Calculated properties

Q: What does r²SCAN+rVV10 give for a neutral aluminum vacancy defect (Va_Al) (site 2 of 2) in V12MnAl3 [Pmmm] (32-atom cell)?
A: The density of electronic states g(E) within roughly 0.4 eV on either side of the Fermi level is 1.132 states/eV per atom.

Q: What does GGA-PBEsol give for a neutral platinum antisite on the indium site (Pt_In) in Pt3In [P63/mmc] (24-atom cell)?
A: The density of electronic states g(E) within roughly 0.4 eV on either side of the Fermi level is 0.902 states/eV per atom.

Q: What does GGA-PBEsol give for a tungsten substitutional on hafnium (W_Hf) in Hf2NbMo3 [R-3m] (1 in 8)?
A: The density of electronic states g(E) within roughly 0.4 eV on either side of the Fermi level is 0.618 states/eV per atom.

Task: estimate the r²SCAN+D3(BJ) result for Li substituting for Ag in PtAg2Cu3 [Pmmm] (1 in 12).
Answer: density of electronic states g(E) within roughly 0.4 eV on either side of the Fermi level 0.319 states/eV per atom

Q: What does GGA-PBEsol give for a phosphorus substitutional on sulfur (P_S) (3-fold site) in Chevrel-phase KMo6S8 (1 in 16)?
A: The density of electronic states g(E) within roughly 0.4 eV on either side of the Fermi level is 0.591 states/eV per atom.

Q: What does AM05 give for a cadmium substitutional on aluminum (Cd_Al) (site 4 of 7) in Ti4ZnAl11 [P4mm] (9.09% Cd)?
A: The density of electronic states g(E) within roughly 0.4 eV on either side of the Fermi level is 0.417 states/eV per atom.

Task: estimate the r²SCAN+rVV10 result for Sc4CNO2 [I4/mmm].
Answer: density of electronic states g(E) within roughly 0.4 eV on either side of the Fermi level 0.187 states/eV per atom

Task: estimate the TM result for a neutral Ni vacancy in NiAl5 [I4/mcm] (48-atom cell).
Answer: density of electronic states g(E) within roughly 0.4 eV on either side of the Fermi level 0.313 states/eV per atom